Simulation summary

[PBEsol] tetragonal intermetallic Fe₃SnAl₂ (#123): polycrystalline shear wave velocity = 3.704 km s⁻¹, elastic-constant Debye temperature TD = 528.2 K
[r²SCAN] tetragonal copper zinc gallium telluride CuZn₂GaTe₄ (#121), +1.6% (100) biaxial strain, out-of-plane dimension fixed: lowest Γ-point phonon frequency excluding acoustic modes (imaginary reported as negative) = 60.21 cm⁻¹